Q: What does r²SCAN give for Ca₂NiPt₄Sn₃ (space group P4̄m2)?
A: The states at the Fermi level is 0.45 per eV per atom.

Task: estimate the r²SCAN result for Ba₃LaPt₂O₉ (space group C2/c).
Answer: sizes of spin moments (with spin-orbit coupling, Pt) 0.11 μB and net spin moment (with spin-orbit coupling) 0.64 μB per formula unit